{"formula": "monoclinic Ag3 Ca2 Zn2", "sg": "C2/m", "xc": "r2SCAN", "permittivity at 633 nm (ε1)": -12, "permittivity at 633 nm (ε2)": 10}
{"formula": "Cu2PdTe2Se", "sg": "C2/m", "xc": "r2SCAN", "mean Bader charge (Cu) [e]": 0.28, "mean Bader charge (Pd) [e]": -0.01, "mean Bader charge (Te) [e]": -0.06, "mean Bader charge (Se) [e]": -0.42}
{"formula": "anatase-type ZrO2", "sg": "I41/amd", "xc": "r2SCAN shifted to the HSE06 gap", "onset of direct absorption at 1 per μm [eV]": 5.78, "calculated onset above band gap [eV]": 0.23, "onset of direct absorption at 10 per μm [eV]": 6.07, "direct absorption at 589 nm [per μm]": 0.00, "efficiency of an ideal solar cell 0.5 μm thick by direct absorption [%]": 0.0}
{"formula": "orthorhombic F1 Hf1 N1", "sg": "Pmmn", "xc": "r2SCAN+rVV10", "volume [Å³/atom]": 12.9}